compound & symmetry & case & functional & remark & result \\
\hline
TaNb3P2N2 & Pm & - & PET-OMat-S (machine-learned potential) & - & Voigt–Reuss–Hill shear modulus 100.0 GPa; modulus of elasticity (Hill average) 258.9 GPa; Γ-point frequency of the computational cell's topmost phonon branch 601.0 cm⁻¹; Poisson's ratio (Voigt–Reuss–Hill average) 0.294; isotropic aggregate V$_{P}$ 6.433 km s⁻¹; polycrystalline transverse sound velocity 3.474 km s⁻¹ \\
LaRu$_{3}$SbSi(11$\bar{2}$0) surface & P$\bar{6}$m2 & 8.6 Å slab & GGA-PBEsol & - & surface energy 1.7 J m⁻² \\
NaNdS2 & R-3m & - & r²SCAN & - & calculated E$_{gap}$ 1.3 eV \\
Au-Cu-Sn compound AuCuSn$_{2}$ & Pnnm & - & LDA & - & lattice constant a 5.187 angstrom; lattice parameter b 7.211 angstrom; unit-cell parameter c 4.271 angstrom; mass per unit volume 10.35 g cm⁻³; average nearest-neighbor distance 2.648 angstrom; smallest interatomic separation 2.593 angstrom \\
As$_{2}$Ga$_{4}$PSb(0 1 0) surface & Cm & 6.2 Å slab & GGA-PBE & - & calculated E$_{gap}$ 0.3 eV \\
SnSi4C3Ge2 & P3m1 & neutral C vacancy (site 2 of 3), 30-atom cell, from the pure elements & r²SCAN & - & ΔE$_{f}$ 0.2 eV \\
AlInGaB3N3P3 & P3 & - & BLYP & doubtful: it includes the strain energy of another functional's geometry & formation energy -0.4 eV per atom \\
monoclinic HfO$_{2}$(0 1 0) surface & - & 5.2 Å slab & HSE06@PBE & - & ionization potential (IP) 5.1 eV \\